DFT results

r²SCAN+rVV10 with HSE06 band edges gives a film of hexagonal gallium nitride (10-10) on potassium aurate (011) a valence offset (film less substrate) of 1.34 eV and a conduction offset (film less substrate) of 1.64 eV.
HSE06 + SOC gives gallium arsenide/AlₓGa₁₋ₓAs (x = 0.5625), strained to GaAs (001) an electron barrier from the first layer into the second of 0.324 eV, a hole barrier from the first layer into the second of 0.328 eV, a calculated first layer's gap of 1.30 eV and a calculated second layer's gap of 1.96 eV.
r²SCAN+rVV10 with HSE06 band edges predicts that the gold(111)–ML tin diselenide interface (remark: this method failed a lab check: a barrier's change between two contacts, against spectra) has an electron barrier of 0.0361 eV and a hole barrier of 1.40 eV.
r²SCAN+rVV10 predicts that yttrium diboride (10-11) covered by indium(101) has a work of separation of 1.85 J/m², a shortest distance across of 2.36 Å and a contact potential of 0.716 eV.
r²SCAN+rVV10 predicts that Ba₃P₄(010) covered by CuAu₃(110), fit 3 (remark: this method failed a lab check: work of separation) has a work of separation of 1.49 J/m².
r²SCAN+rVV10 predicts that barium hexafluoronickelate(IV) (11-20) covered by strontium disulfide (001) has a work of separation of 1.64 J/m², a shortest distance across of 2.22 Å and an interface dipole of -0.729 eV.
r²SCAN+rVV10 gives copper(111) covered by tantalum diantimonide (20-1), fit 2 a work of separation of 2.17 J/m², a shortest distance across of 2.47 Å and a contact potential of 0.0351 eV.
r²SCAN+rVV10 predicts that calcium fluoride (110) covered by vanadium monoboride (010), fit 3 (remark: this method failed a lab check: work of separation) has a work of separation of 1.09 J/m².
r²SCAN+rVV10 with HSE06 band edges gives a film of barium zirconate (110) on lead fluoride (110) a valence offset (film less substrate) of 0.515 eV and a conduction offset (film less substrate) of -0.234 eV.
r²SCAN+rVV10 predicts that Ag(111) on Li-ended LiAlO2(101) (γ-LiAlO2 structure) has a spacing of 2.06 Å.
r²SCAN+rVV10 gives lithium fluoride (100) covered by argon(100) a work of separation of 0.0919 J/m², a shortest distance across of 3.65 Å and an interface dipole of 0.0531 eV.
r²SCAN+rVV10 predicts that R3m MoS2(0001) on P42/mnm GeO2(100), fit 2 has a work of separation of 0.307 J/m², a shortest distance across of 3.07 Å and an interface dipole of -0.282 eV.
r²SCAN+rVV10 predicts that gold(111) covered by Pd₃Sn(111) has a work of separation of 2.68 J/m², a shortest distance across of 2.84 Å and a contact potential of -0.492 eV.
r²SCAN+rVV10 gives mercuric fluoride (111) covered by ruthenium monosilicide (100) a work of separation of 1.98 J/m², a shortest distance across of 1.66 Å and an interface dipole of -1.44 eV.
r²SCAN+rVV10 predicts that cesium lead fluoride (100) covered by tungsten mononitride (0001) (remark: this method failed a lab check: work of separation) has a work of separation of 1.06 J/m².
r²SCAN+rVV10 predicts that scandium chloride (0001) covered by InGaSb₂(100) [zincblende (110)] has a work of separation of 0.156 J/m², a shortest distance across of 3.66 Å and an interface dipole of 0.0335 eV.
r²SCAN+rVV10 gives copper(100) covered by titanium silicon carbide (0001), fit 3 a work of separation of 4.29 J/m², a shortest distance across of 2.54 Å and a contact potential of 0.281 eV.
r²SCAN+rVV10 gives the molybdenum(110)/K-terminated cubic perovskite-type potassium magnesium fluoride (001) interface a spacing of 3.42 Å.
HSE06 with r²SCAN's spin-orbit shift gives monolayer magnesium bromide stacked on monolayer In2Se3-tet a calculated lower sheet's gap of 1.50 eV and a calculated upper sheet's gap of 5.90 eV.
r²SCAN+rVV10 predicts that bismuth telluride (0001) covered by nickel germanide (101) (remark: this method failed a lab check: work of separation) has a work of separation of 0.940 J/m².
r²SCAN+rVV10 predicts that C2/m Ni3Sn4(001) on P42/nmc HfO2(100) (remark: this method failed a lab check: work of separation) has a work of separation of 0.930 J/m².
r²SCAN+rVV10 gives beryllium selenide (111)A covered by rhenium(0001) a shortest distance across of 2.37 Å and an interface dipole of 1.44 eV.
r²SCAN+rVV10 with HSE06 band edges gives KHoS₂(10-14) contacted by dihafnium sulfide (0001), fit 2 (remark: this method failed a lab check: a barrier's change between two metals on one substrate; 4f levels left out) an electron barrier of 0.343 eV and a hole barrier of 2.84 eV.
r²SCAN+rVV10 gives BST50(100) [perovskite (110)] covered by cubic gallium nitride (110) a work of separation of 1.87 J/m², a shortest distance across of 1.88 Å and an interface dipole of 1.00 eV.
r²SCAN+rVV10 gives zinc monoantimonide (100) covered by strontium titanate (100) a work of separation of 0.397 J/m², a shortest distance across of 2.13 Å and an interface dipole of -2.07 eV.
r²SCAN+rVV10 predicts that bismuth telluride (0001) covered by tantalum dioxide (100) (remark: this method failed a lab check: work of separation) has a work of separation of 0.217 J/m².
r²SCAN+rVV10 predicts that the zinc(0001)/fluorite-type calcium fluoride (111) interface has a spacing of 2.71 Å.
r²SCAN+rVV10 with HSE06 band edges gives hexagonal cadmium sulfide (11-20) contacted by titanium disilicide (010) (Cmcm) (remark: this method failed a lab check: a barrier's change between two metals on one substrate) an electron barrier of 0.0469 eV and a hole barrier of 2.14 eV.
r²SCAN+rVV10 predicts that Fm-3m YB12(110) on Cmcm HfSi2(010), fit 4 has a work of separation of 3.31 J/m², a shortest distance across of 2.24 Å and a contact potential of 1.05 eV.
r2SCAN gives a Zr₃La electrode on a-Al₂O₃ (remark: a learned potential made the glass; this method failed a lab check: effective work function on HfO₂) an effective work function of 3.40 eV.
r²SCAN+rVV10 gives calcium dialuminate (100) covered by rhombohedral indium monoselenide (0001) a work of separation of 0.309 J/m², a shortest distance across of 2.93 Å and an interface dipole of 0.0930 eV.
r²SCAN+rVV10 predicts that R-3m RbTmS2(10-14) on Pm-3m BaSnO3(110) has a work of separation of 0.853 J/m², a shortest distance across of 2.19 Å and an interface dipole of -0.101 eV.